| Compound | Symmetry | Case | Method | Remark | Result |
|---|---|---|---|---|---|
| Pna21 BiInO3(010) on F-43m CdS(110) | - | - | r2SCAN+rVV10 with HSE06 band edges | this method missed its lab check | conduction band offset ΔE<sub>c</sub> (positive if lower in the substrate) 1.21 eV |
| Nb<sub>2</sub>AuAl<sub>3</sub> | P6<sub>3</sub>/mmc, #194 | 197Au Mössbauer parameters | DFT (r2SCAN) | - | nuclear quadrupole splitting of Au 0.45 mm/s; electric field gradient (EFG) V<sub>zz</sub> at gold nuclei 4.21 ×10²¹ V/m²; asymmetry parameter η of the Au EFG tensor 0.00 |